{"compound": "CaYGaGeO6", "space_group": "P21", "method": "r2SCAN+rVV10", "formation energy [eV/atom]": -2.83}
{"compound": "Mo6ZnP", "space_group": "Pm-3", "system": "(111) facet", "method": "DFT (r2SCAN)", "electron work function [eV]": 4.03}
{"compound": "BiGeTeSeI", "space_group": "R3m", "method": "r2SCAN+D4", "mass density [g/cc]": 6.42}
{"compound": "LaTiSbO6", "space_group": "P2/m", "method": "DFT (r2SCAN)", "formation energy [eV/atom]": -2.85}
{"compound": "Zn16Sn15O45(SeO3)", "space_group": "R3", "method": "r2SCANh", "volume per atom [Å³/atom]": 11.2}
{"compound": "Tm2Ru2Sn", "space_group": "C2/c", "system": "(11-1) facet", "method": "DFT (r2SCAN)", "N2 adsorption energy ΔE_ads in the molecular state from r2SCAN [eV]": -1.78}
{"compound": "Bi2CdGeS6", "space_group": "Pmn21", "method": "r2SCAN+rVV10", "shear modulus [GPa]": 9, "E [GPa]": 26}
{"compound": "copper(III) oxide", "space_group": "Fdd2", "system": "(011) facet", "method": "r2SCAN+U+rVV10", "surface energy [J m⁻²]": 1.11}
{"compound": "LiCo14Ni6", "space_group": "P-3m1", "method": "DFT (r2SCAN)", "shear modulus [GPa]": 89, "E [GPa]": 233}
{"compound": "CoAu7Bi4Sb12", "space_group": "R-3", "system": "(01-12) facet", "method": "the study of adsorption in HSE06 (starting from r2SCAN's structures)", "adsorption energy E_ads of COOH calculated with the HSE06 hybrid functional [eV]": -0.47, "adsorption energy E_ads of HCOO calculated with the HSE06 hybrid functional [eV]": -0.72, "HSE06-calculated ΔΔE_ads(COOH − HCOO) [eV]": 0.25}
{"compound": "LaY7O12", "space_group": "C2/c", "system": "(110) facet", "method": "DFT (r2SCAN)", "surface energy [J m⁻²]": 1.22}
{"compound": "Ag3ScSb2S6", "space_group": "R3", "system": "(0001) surface", "method": "r2SCAN+rVV10", "surface energy [J m⁻²]": 0.47}